Computed values

Formula  System  Functional  Remark  Result
Rh(acac)3* ⟶ Rh(CH3C(O)CHC(CH2)O)(acac)2* + H* over Rh(111) at a precoverage of 23.5 B nm⁻²  1.57 nm² cell, acac: acetylacetonate  harmonic transition-state theory on RPBE//rev-vdW-DF2  the surface itself rearranges; the layer rearranges into a lower form than its reference; the layer has a lower arrangement that the search missed; the search may have missed a lower arrangement of the layer  log10 of the reverse rate coefficient in s⁻¹ per surface site at 300 °C, for unit coverages of the reacting species -9.5
elementary step SiClI3* → SiClI2* + I* on the Si-terminated (210) surface of HfSi (cell with b < c < a)  -  harmonic transition-state theory on rev-vdW-DF2  this method missed its lab check on barriers; it probably has a faster way to split  log10 of the reverse rate coefficient in s⁻¹ per surface site at 300 °C, for unit coverages of the reacting species 7.0; log10 of the reactive sticking coefficient at 300 °C 0.0
reaction Ru(cyclo[CH2CHCHCHCHCH])(PhEt)* → Ru(PhEt)* + cyclo[CH2CHCHCHCHCH]* on Ru(0001)  PhEt: ethylbenzene  harmonic transition-state theory on optB88-vdW//rev-vdW-DF2  the same calculation in rev-vdW-DF2 missed its lab check on barriers; only an estimate, as no saddle converged  log10 of the reverse rate coefficient in s⁻¹ per surface site at 300 °C, for unit coverages of the reacting species 2.6
dissociation of adsorbed N2O into adsorbed N2 and O on Mo(110) with 2.3 preadsorbed Cp ligands per nm²  cell cross-section 1.75 nm^2  harmonic transition-state theory on RPBE//rev-vdW-DF2  -  log10 of the reverse rate coefficient in s⁻¹ per surface site at 300 °C, for unit coverages of the reacting species -11.0; log10 of the reactive sticking coefficient at 300 °C, neglecting site blocking by the layer 0.0
the reaction CoCl2* → CoCl* + Cl* on Co/Si-terminated CoSi(100) precovered with 15.4 H per nm²  1.17 nm² cell  harmonic transition-state theory on optB88-vdW//rev-vdW-DF2  the same calculation in rev-vdW-DF2 missed its lab check on clean surfaces' barriers; the program warned about an electronic state; the barrier may be too high, as the path starts above the reactants' lowest state  log10 of the reverse rate coefficient in s⁻¹ per surface site at 300 °C, for unit coverages of the reacting species 7.6
step in which adsorbed CH2 and adsorbed O react to give adsorbed CH and adsorbed OH on Ir(100)  -  harmonic transition-state theory on r2SCAN+rVV10//rev-vdW-DF2  the same calculation in rev-vdW-DF2 missed its lab check on barriers  log10 of the reverse rate coefficient in s⁻¹ per surface site at 300 °C, for unit coverages of the reacting species 0.4
the reaction Al(C2H5)2* + RuF5* → Al(C2H5)2F* + RuF4* on Al/Ru-terminated RuAl(110)  -  harmonic transition-state theory on RPBE//rev-vdW-DF2  no saddle was found on the path; further bonds break past the saddle  log10 of the reverse rate coefficient in s⁻¹ per surface site at 300 °C, for unit coverages of the reacting species 1.9
reaction Si2H6* → 2 SiH3* on Ni/Si-terminated NiSi(111) precovered with 1.9 dmap per nm²  1.54 nm² cell, dmap: 1-dimethylamino-2-propoxide  harmonic transition-state theory on r2SCAN+rVV10//rev-vdW-DF2  the same calculation in rev-vdW-DF2 missed its lab check on clean surfaces' barriers; the layer has a lower arrangement that the search missed  log10 of the reverse rate coefficient in s⁻¹ per surface site at 300 °C, for unit coverages of the reacting species -5.4; log10 of the reactive sticking coefficient at 300 °C, neglecting site blocking by the layer -3.6